Q: What does DD-RSH-CAM give for Br substituting for O in m-hafnia (4e site, 3 Hf + 1 O neighbors, mean distance 2.19 Å)?
A: The nearest-neighbour Br–Hf distance, charge state +1 is 2.49 Å, the Δr(Br) from the lattice site, q = +1 is 0.80 Å, the nearest-neighbour Br–Hf distance, charge state 0 is 2.50 Å, the Δr(Br) from the lattice site, q = 0 is 0.79 Å, the nearest-neighbour Br–Hf distance, charge state -1 is 2.44 Å and the Δr(Br) from the lattice site, q = -1 is 1.13 Å.